GaN in P63mc, recoiling N atom, wurtzite structure, bonded to 4 Ga, 192-atom cell at 0 K, kicked about 3° off [000-1], 3° from pointing at a bonded neighbour, on a line that passes 0.1 Å from the Ga atom 1.9 Å ahead / r²SCAN molecular dynamics (remark: not checked against measurements; the pseudopotentials are a few % off in the closest collision; from the kinematics of one head-on collision with a free atom) / minimum H ion energy to give the threshold recoil (for any lasting damage) 283 eV / minimum He ion energy to give the threshold recoil (for any lasting damage) 102 eV / minimum B ion energy to give the threshold recoil (for any lasting damage) 72.0 eV / minimum F ion energy to give the threshold recoil (for any lasting damage) 72.5 eV / minimum Ar ion energy to give the threshold recoil (for any lasting damage) 92.1 eV / minimum As ion energy to give the threshold recoil (for any lasting damage) 133 eV
m-phase HfO2 (P21/c) containing scandium at 6.25% and molybdenum at 3.12% of all cations, zero stress, one Hf29Sc2MoO64 special quasirandom structure (SQS) / r²SCAN+rVV10 (remark: not checked against measurements) / mean optical permittivity 4.72
hydroxylated monoclinic HfO2 (001) with a bridging OH density of 7.6 nm⁻², reaction O-H* + O-AlMe2* → (O)2AlMe* + CH4 (later ligand exchange; following O-H* + AlMe3 → O-AlMe2* + CH4; the grafted Al is bonded to two O and one OH of the surface), lateral cell size 1.06 nm² / rev-vdW-DF2//r²SCAN+rVV10 (remark: r2SCAN+rVV10 missed its lab check on barriers) / activation barrier 0.63 eV
clean hexagonal La2O3(0001) after uptake of 7.5 HF/nm², removal of one surface atom as LaF3(g), A = 1.20 nm² per surface cell / RPBE//r²SCAN+rVV10 (remark: not checked against measurements; a rebuilt layer, which a real surface needn't reach; an upper bound) / removal energy (at the easiest site found, with any ligands taken from the surface) 5.25 eV
GeSe2 glass, reaction Ge-Se + HF → Ge-F + H-Se of one molecule with one Ge-Se bond, single representative site in the absence of the molecule, bond length 2.38 Å, bond angle 80° at Se, nearest neighbors 4 Se for the attacked Ge and 2 Ge for the leaving Se / r²SCAN+rVV10 (remark: a learned potential made the glass) / Bader charge of the attacked Ge 1.00 e / Bader charge of the leaving Se -0.50 e
single adatom of Pt on a one-layer-thick MoTe2 sheet / transition-state theory on r²SCAN+rVV10 (remark: this method missed its lab check on barriers) / rate per path of hopping in the easiest direction (25 °C) 1.6 s⁻¹ / rate per path of hopping in the easiest direction (100 °C) 490 s⁻¹ / rate per path of hopping in the easiest direction (250 °C) 340000 s⁻¹ / rate per path of hopping in the easiest direction (400 °C) 1.3e+07 s⁻¹
amorphous In-Ga-Zn oxide (In:Ga:Zn = 4:1:1), O atom (bonded to 2 In and 1 Ga; 3.14 Å from the defect) at interstitial H (charge -1; as H on metal; nearest metals In at 1.8 Å, In at 2.1 Å, Zn at 3.0 Å, In at 3.1 Å and In at 3.4 Å) / r²SCAN (remark: such values missed their lab check; a learned potential made the glass; usually not the lowest form at this charge) / quadrupole coupling C_Q of ¹⁷O 3.54 MHz / field-gradient asymmetry η 0.56
amorphous In-Ga oxide (In:Ga = 3:1), O atom (bonded to 4 In; 3.96 Å from the defect) at interstitial H (charge +1; as a hydroxyl; nearest metals Ga at 2.5 Å, In at 2.6 Å, In at 2.9 Å, In at 3.0 Å and In at 3.1 Å) / r²SCAN (remark: such values missed their lab check; a learned potential made the glass) / quadrupole coupling C_Q of ¹⁷O 2.47 MHz / field-gradient asymmetry η 0.83
Ru(0001), with a quarter layer of O in hcp hollows (2×2), gain peak (mostly the rock of CH3 bonded to C) in the infrared difference spectrum (after less before, reacting groups only, field normal to the surface, 20 cm-1 line width) of the step ZnEt2 → ZnEt* + Et*, 1.0 nm² cell / r²SCAN+rVV10 (remark: not checked against measurements; the product may have lower forms) / infrared intensity gained (per cell, as that of one line of the same height) 27 km/mol
V2AlC in P63/mmc, Ag on C's site / r²SCAN / magnetic moment of Ag 0 μB / relaxation volume 22.1 Å³ / shortest Ag-V distance 2.28 Å / shortest Ag-Al distance 2.81 Å
TiN(111) covered by 2/3 ML O + 1/3 ML OH, both on the N sites that continue the bulk lattice, surface O atom (bonded to 3 Ti; accepting an H bond from N; 0.1 Å below the adsorbate-free surface's top heavy atom; one of 3 alike) beside reacted Hf(NEtMe)4 (turned into C12H35HfN4 (with H3 from the slab, on O)), 0.62 nm⁻² coverage / r²SCAN+rVV10 (remark: an idealized termination; other products may be lower) / shortest bond length O-Ti 2.01 Å / longest bond length O-Ti 2.03 Å / hydrogen-bond length from H to its acceptor (accepted from N) 1.51 Å
a-Al2O3 (7.2 OH/nm²), C atom (bonded to H, 2 C and Zr; one of 5 alike) of intact adsorbed ZrCp(NMe2)3, 0.45 nm⁻² coverage / r²SCAN ΔSCF on r²SCAN+rVV10 geometries (remark: not checked against measurements; one small patch, and a learned potential made the glass; the surface is metastable, as it has a lower form; at best metastable, as a reacted form is lower; a bond of the surface opens) / core-level C 1s binding-energy shift (relative to C bonded to H, 2 C and Zr in gaseous ZrCp(NMe2)3) 0.41 eV / initial-state part of the C 1s shift (relative to C bonded to H, 2 C and Zr in gaseous ZrCp(NMe2)3) 0.97 eV / final-state (screening) part of the C 1s shift (relative to C bonded to H, 2 C and Zr in gaseous ZrCp(NMe2)3) -0.56 eV
the reaction RuF5* → RuF4* + F* on Al-terminated RuAl(100) precovered with 22.3 Ru per nm², 1.07 nm² cell / harmonic transition-state theory on r²SCAN+rVV10//rev-vdW-DF2 (remark: the same calculation in rev-vdW-DF2 missed its lab check on clean surfaces' barriers; the layer has a lower arrangement that the search missed; may include the slab's own magnetism; counts from the reactant's rearranged layer; the layer is metastable; may be too fast, as any rise to the separated fragments isn't counted; further bonds break past the saddle) / log10 of the reaction probability per collision from the gas (300 °C) 0.0
reactant complex of the gas-phase ligand exchange ScCl3 + Si(CH3)3(N(CH3)2) → Sc(N(CH3)2)Cl2 + SiCl(CH3)3, calculated as a singlet / r²SCAN-D4//ωB97X-D3(BJ) (remark: not checked against measurements) / enthalpy at 298 K relative to the separated reactants -166.5 kJ/mol
H at a subsurface interstitial site of Mo(110), 1.8 H atoms/nm², lowest-energy site 2.15–4.3 Å below the surface / rev-vdW-DF2 / absorption energy (H taken from gaseous ½ H2, negative if exothermic) 0.62 eV
β-Ga2O3 in C2/m, Li on Ga's site next to Si on Ga's site, charge +1, spin 1, on the Ga site with 4 O at a mean 1.84 Å and the Ga site with 4 O at a mean 1.84 Å, about C1 symmetry, nucleus: O with 3 Ga at 1.85 to 2.00 Å, 4.93 Å from the atom with the most spin / HSE06 / isotropic ¹⁷O hyperfine coupling a -16.1 MHz / axial ¹⁷O hyperfine coupling b (A∥ = a + 2b) -11.2 MHz / quadrupole coupling eQVzz/h of ¹⁷O 3.50 MHz / field-gradient asymmetry η 0.02 / net spin on the atom (in its Voronoi cell) 0.127 electrons / net s spin on the atom (in its PAW sphere) 0.005 electrons
molybdenite (MoS2) in P63/mmc, hexagonal, C_S-C_S complex, 2H polytype, at the measured lattice, charge 0, D3h symmetry, local vibrational mode: the highest of 5, shared by the defect's C and C / GGA-PBEsol / harmonic wavenumber 717 cm-1
ZrC in Fm-3m, cubic, Fe_C defect, element-rich limits at μi = μi(pure element) or where a vacancy formation energy reaches zero, other compounds neglected / PBEsol on r²SCAN geometries (remark: not checked against measurements) / solution energy (Zr-rich, Fe from bulk Fe) 4.40 eV / solution energy (C-rich, Fe from bulk Fe) 5.37 eV
polar orthorhombic HfO2 (space group Pca2_1) with 6.25% of the cations replaced by Mg and 12.5% by Nb, zero stress, one Hf26Nb4Mg2O64 SQS supercell, coherent switching path through the t-phase / r²SCAN+rVV10 (remark: the tetragonal structure is distorted) / mean travel of the anions relative to the cations 0.555 Å / effective charge of an anion over its travel -1.96 e
non-crystalline In–Ga–Zn oxide with [In]:[Ga]:[Zn] = 3:2:1, O atom (of a hydroxyl; neighbours In at 2.14 Å (which has 5 O), In at 2.20 Å (6 O); H at 1.001 Å; 1.0 Å from the defect) at interstitial H (charge -1; as a hydroxyl; nearest metals Ga at 2.3 Å, In at 2.3 Å, In at 2.6 Å, In at 2.9 Å and Ga at 2.9 Å) / LAK ΔSCF on r²SCAN geometries (remark: a learned potential made the glass; it may ionize in a larger cell; metals trap two of the electrons, and in HSE06 such forms are almost never as stable as charge +1; without the cell's charged background, about 0.2 eV higher per unit of positive charge) / core-level O 1s binding-energy shift (relative to its element's mean in the defect-free film) 0.51 eV
polar orthorhombic (Pca21) Hf0.25Zr0.75O2 with Gd on 6.25% of the cation sites and compensating vacancies on 1.56% of the O sites, zero stress, single Zr23Hf7Gd2O63 SQS, single domain, axis 1 ∥ long axis, axis 3 ∥ P (fluorite reference) / r²SCAN+rVV10 / clamped-ion piezoelectric constant e33 0.60 C/m² / internal-strain part of the piezoelectric constant e33 -2.18 C/m² / clamped-ion elastic constant C33 419 GPa
wurtzite ZnO in P63mc, hexagonal, Ag_Zn-Li_i complex, charge 0, atom: O with 3 Zn at 1.92 to 1.94 Å and 1 Ag at 2.16 Å, 2.2 Å from the defect / HSE06 ΔSCF on r²SCAN geometries (remark: such values missed their lab check) / core-level O 1s binding-energy shift (relative to the perfect crystal) -0.57 eV
aqueous [SiO2(C9H6NO)(OH)]²⁻, tetrahedral, singlet, ligand bound by 1 phenolic O; ligand, in any protonation state: 8-hydroxyquinolinate / ωB97M-V/SMD//B3LYP-D4 with no outer waters / HOMO energy -7.781 eV / LUMO energy (may be a diffuse state) 0.560 eV / continuum solvation energy -948.5 kJ/mol / dipole moment (about the center of mass) 29.32 D
dissociation of adsorbed TiCl into adsorbed Ti and Cl on the Al-terminated Al3Ti(110) surface precovered with 10.7 C per nm², lateral cell area: 1.4 nm² / r²SCAN+rVV10//rev-vdW-DF2 (remark: the same calculation in rev-vdW-DF2 missed its lab check on clean surfaces' barriers; the layer has a lower arrangement that the search missed; the surface itself rearranges; may include a further rebuilding of the surface) / energy of the transition state less that on the clean surface, both relative to the gas -2.86 eV